First-principles data

With RPBE//rev-vdW-DF2, we obtain for PF3 adsorbed on Si-terminated MnP-type RhSi(011) (axes b < a < c) precovered with 15.2 Si per nm² (1.58 nm² cell) (remark: the same calculation in rev-vdW-DF2 missed its lab check on clean surfaces) an adsorption energy (negative values indicate binding) of 0.18 eV. Calculations on Al(CH3CH(CH2)CH3)I2 adsorbed on Al/Cu-terminated θ-CuAl2(101) with RPBE//rev-vdW-DF2 (remark: the same calculation in rev-vdW-DF2 missed its lab check; some starts fell apart, so it may be short-lived) yield an adsorption energy (negative values indicate binding) of -0.66 eV and a formation energy referenced to solid Al and gas-phase CH4, HI and H2 of 0.58 eV. Calculations on Al(N(CH3)2)3 adsorbed on Al/Sc-terminated Al3Sc(111) precovered with 5.4 I per nm² (2.03 nm² cell) with r²SCAN+rVV10//rev-vdW-DF2 (remark: the same calculation in rev-vdW-DF2 missed its lab check on clean surfaces; the surface itself rearranges) yield an adsorption energy (negative values indicate binding) of -0.88 eV. With RPBE-D3//r²SCAN+rVV10, we obtain for CH4 adsorbed on fluorinated rutile GeO2(110), with 5.6 terminal F and 5.6 bridging F per nm² (coverage 0.93 per nm², intact) (remark: not checked against measurements; depends on the slab's thickness) an E_ads (negative for stable adsorption) of -0.15 eV. With HSE06-D3//r²SCAN+rVV10, we obtain for GeH4 adsorbed on germanium (100)-(2×1) terminated with one H per dimer atom (coverage 0.78 per nm², intact) (remark: not checked against measurements) an E_ads (negative for stable adsorption) of -0.32 eV. Calculations on the MoF6 adsorption complex on clean Ta(110) (coverage 0.81 per nm², intact) with rev-vdW-DF2 (remark: the same calculation in r2SCAN+rVV10 missed its lab check; partly dissociated, with a bond stretched by over 18%; at best metastable, as a reacted form is lower in r2SCAN+rVV10) yield an E_ads (negative for stable adsorption) of -3.16 eV. Calculations on Ni(iPr-amd)2 adsorbed on Ni/Si-terminated NiSi(111) precovered with 3.9 I per nm² (1.54 nm² cell, iPr-amd: N,N'-diisopropylacetamidinate) with rev-vdW-DF2 (remark: this method missed its lab check on clean surfaces) yield an adsorption energy (negative values indicate binding) of -1.43 eV. With rev-vdW-DF2//r²SCAN+rVV10, we obtain for N2 adsorbed on hydroxylated β-Ga2O3(010), with 5.8 terminal OH and 5.8 bridging OH per nm² (coverage 0.73 per nm², intact) (remark: not checked against measurements) an E_ads (negative for stable adsorption) of -0.15 eV. Calculations on H2O2 on CO/Rh(111) at a precoverage of 9.9 CO/nm² (1.01 nm² cell) with rev-vdW-DF2 (remark: this method missed its lab check on clean surfaces) yield an adsorption energy (negative values indicate binding) of -0.69 eV. With RPBE//rev-vdW-DF2, we obtain for CH3OH(ads) on Mo(321) precovered with cyclopentadienyl (Cp) groups at 2.4 per nm² (1.67 nm² cell) (remark: the same calculation in rev-vdW-DF2 missed its lab check on clean surfaces; the layer has a lower arrangement that the search missed) an adsorption energy (negative values indicate binding) of 0.16 eV. Calculations on pyridine adsorbed on β-Si3N4(0001) with 6.0 Cl and 6.0 NH per nm² (coverage 0.67 per nm², intact) with rev-vdW-DF2//r²SCAN+rVV10 (remark: not checked against measurements) yield an E_ads (negative for stable adsorption) of -0.30 eV. Calculations on SiCl4 adsorbed on Ru/Si-terminated CsCl-type RuSi(110) precovered with 3.1 PF3 per nm² (0.97 nm² cell) with rev-vdW-DF2 (remark: this method missed its lab check on clean surfaces) yield an adsorption energy (negative values indicate binding) of -0.45 eV and a shift in adsorption energy vs. the clean surface (positive if weaker) of -0.03 eV. Calculations on the N2H4 adsorbate on Ru(10-15) precovered with ethylcyclopentadienyl at an areal density of 1.8 nm⁻² (1.69 nm² cell) with rev-vdW-DF2 (remark: this method missed its lab check on clean surfaces) yield an adsorption energy (negative values indicate binding) of -1.47 eV. Calculations on SiMe3Cl adsorbed on GaN(10-10), with one F on each top Ga and one H on each top N (coverage 1.01 per nm², intact) with ωB97M-V//r²SCAN+rVV10 (remark: not checked against measurements; at best metastable, as a reacted form is lower in r2SCAN+rVV10) yield an E_ads (negative for stable adsorption) of -0.73 eV. Calculations on Hf(NEtMe)4 adsorbed on chlorinated monoclinic HfO2(-111), with 2.3 terminal Cl and 6.9 bridging Cl per nm² (coverage 0.76 per nm², intact) with HSE06-D3//r²SCAN+rVV10 (remark: not checked against measurements) yield an E_ads (negative for stable adsorption) of -1.10 eV. With r²SCAN+rVV10//rev-vdW-DF2, we obtain for TiBr4 on Si-terminated C54 TiSi2(111) with 17.6 preadsorbed H atoms per nm² (1.36 nm² cell) (remark: the same calculation in rev-vdW-DF2 missed its lab check on clean surfaces; the surface itself rearranges; an adsorbed state may be short-lived; the layer has a lower arrangement that the search missed; the search may have missed a lower arrangement of the layer; may include a further rebuilding of the surface) an adsorption energy (negative values indicate binding) of -0.53 eV. With ωB97M-V//r²SCAN+rVV10, we obtain for RuO4 adsorbed on a free monolayer of WS2 (coverage 0.72 per nm², intact) (remark: not checked against measurements) an E_ads (negative for stable adsorption) of -0.39 eV. Calculations on HNMe2 adsorbed on fluorinated MgO(111), with 13.1 bridging F per nm² (coverage 1.09 per nm², intact) with r²SCAN+rVV10 in VASP (remark: not checked against measurements) yield an E_ads (negative for stable adsorption) of -0.33 eV. Calculations on pyridine on clean Re(0001) (coverage 0.95 per nm², intact) with vdW-DF2 (remark: the same calculation in r2SCAN+rVV10 missed its lab check) yield an E_ads (negative for stable adsorption) of -0.50 eV. With rev-vdW-DF2, we obtain for adsorbed Co(CH2CHCH2)(CO)3 on CoSi(100) (mixed Co/Si termination, CH2CHCH2 precoverage 2.6 nm⁻²) (1.56 nm² cell) (remark: this method missed its lab check on clean surfaces) an adsorption energy (negative values indicate binding) of -1.55 eV. With rev-vdW-DF2, we obtain for (2,4-dimethylpentadienyl)(ethylcyclopentadienyl)ruthenium adsorbed on bare W(110) (coverage 0.88 per nm², intact) (remark: the same calculation in r2SCAN+rVV10 missed its lab check; partly dissociated, with a bond stretched by over 18%) an E_ads (negative for stable adsorption) of -3.97 eV. With rev-vdW-DF2, we obtain for AlH(CH3)I adsorbed on Al/Cu-terminated η2-CuAl(001) (axes b < c < a) (remark: this method missed its lab check) an adsorption energy (negative values indicate binding) of -2.19 eV and a formation energy referenced to solid Al and gas-phase CH4, HI and H2 of -2.09 eV. With rev-vdW-DF2, we obtain for Ir(C2H4)2(acac) adsorbed on Ir(211) precovered with 7.7 CO per nm² (1.82 nm² cell, acac: acetylacetonate) (remark: this method missed its lab check on clean surfaces) an adsorption energy (negative values indicate binding) of -0.93 eV. With optB88-vdW//rev-vdW-DF2, we obtain for NbI5 on the Si-terminated (10-12) surface of NbSi2 precovered with 7.8 Cl/nm² (1.53 nm² cell) (remark: the same calculation in rev-vdW-DF2 missed its lab check on clean surfaces; the surface itself rearranges; the layer rearranges into a lower form than its reference; an adsorbed state may be short-lived; it may split as it lands; the layer has a lower arrangement that the search missed) an adsorption energy (negative values indicate binding) of -0.85 eV.